Calculated properties

Within DD-r²SCANH, LiNbO3-type magnesium titanate in R3c, No. 161 (uniaxial [11-20] strain of +1%) is found to have a theoretical E<sub>g</sub> of 5.82 eV. In experiments on unstrained MgTiO3 (geikielite, R-3), the band gap is 3.7 eV. Within DFT-HSE06, In<sub>4</sub>Al<sub>3</sub>Sb<sub>6</sub>As in R3m, No. 160 (remark: doubtful: the gap is so narrow that the bands may be inverted) is found to have a hole effective mass m<sub>h</sub>* harmonically averaged over directions of 0.125 m₀. Ag4CaSb2 in R-3m was studied in DFT-PBEsol, where its density of states within about 0.2 eV of the Fermi energy equals 0.170 states/eV per atom. Within DFT-HSE06, BaCa<sub>3</sub>Be<sub>2</sub>N<sub>4</sub> in Amm2, No. 38 is found to have a mass per unit volume of 3.418 g/cm^3, a mean distance to the closest neighbouring atom of 1.922 Å, a lattice parameter a of 5.192 Å, a b-axis lattice constant of 5.281 Å, a length of lattice vector c of 11.75 Å and an average distance from Ba to its 5 nearest neighbors of 2.641 Å.